| crystal | space group | functional | average interlayer distance d [Å] |
|---|---|---|---|
| monoclinic MnNi2S6 | No. 12 | r²SCAN+rVV10 | 5.549 |